DFT results

compound & symmetry & case & functional & formation enthalpy [eV/atom] \\
\hline
InV0.5P0.5O4 & Cmcm & random alloy & r²SCAN & -2.26 \\
Cr0.5Ti0.5B2 & P6/mmm & random alloy & r²SCAN & -0.71 \\
Sc0.65In0.35TaO4 & P2/c & statistically disordered mixed crystal & r²SCAN & -3.18 \\
V0.062Ge0.938S & Pnma & statistically disordered mixed crystal & r2SCAN+rVV10 & -0.31 \\
Ti3TaO8 & P2 & - & r²SCAN & -3.24 \\
MgSbS2Br & C2/m & - & r2SCAN+rVV10 & -1.04 \\
Mg0.629Hg0.371Te & F-43m & statistically disordered mixed crystal & r2SCAN+rVV10 & -0.70 \\
silicon monotelluride & C2 & - & r2SCAN+rVV10 & 0.03 \\